* La₅RhIr₂ [Cmcm, #63]: r2SCAN mean atoms-in-molecules (AIM) charge on La 1.19 e, mean atoms-in-molecules (AIM) charge on Rh -1.81 e, mean atoms-in-molecules (AIM) charge on Ir -2.06 e
* Zr₆VGa₂ [P6̄2m, #189]: r2SCAN mean atoms-in-molecules (AIM) charge on Zr 0.92 e, mean atoms-in-molecules (AIM) charge on V -1.80 e, mean atoms-in-molecules (AIM) charge on Ga -1.86 e
* La₆MgGe₂Se₁₄ [P3, #143]: r2SCAN+rVV10 mean atoms-in-molecules (AIM) charge on La 1.86 e, mean atoms-in-molecules (AIM) charge on Mg 1.67 e, mean atoms-in-molecules (AIM) charge on Ge 1.04 e, mean atoms-in-molecules (AIM) charge on Se -1.07 e
* NaTl₂YF₆ [C2/m, #12]: r2SCAN mean atoms-in-molecules (AIM) charge on Na 0.91 e, mean atoms-in-molecules (AIM) charge on Tl 0.87 e, mean atoms-in-molecules (AIM) charge on Y 2.36 e, mean atoms-in-molecules (AIM) charge on F -0.83 e
* Pb2YNpO6 [P21/c]: r2SCAN+U mean atoms-in-molecules (AIM) charge on Pb 1.35 e, mean atoms-in-molecules (AIM) charge on Y 2.25 e, mean atoms-in-molecules (AIM) charge on Np 2.67 e, mean atoms-in-molecules (AIM) charge on O -1.27 e
* MgMn₃Cl₈ [R3̄m, #166]: r2SCAN+U+rVV10 mean atoms-in-molecules (AIM) charge on Mg 1.74 e, mean atoms-in-molecules (AIM) charge on Mn 1.45 e, mean atoms-in-molecules (AIM) charge on Cl -0.76 e
* Mg₆AlS₈ [Fm3̄m, #225]: r2SCAN mean atoms-in-molecules (AIM) charge on Mg 1.71 e, mean atoms-in-molecules (AIM) charge on Al 2.36 e, mean atoms-in-molecules (AIM) charge on S -1.58 e
* Zr3IrAl3Si2 [P-62m]: r2SCAN mean atoms-in-molecules (AIM) charge on Zr 1.42 e, mean atoms-in-molecules (AIM) charge on Ir -4.25 e, mean atoms-in-molecules (AIM) charge on Al 1.66 e, mean atoms-in-molecules (AIM) charge on Si -2.50 e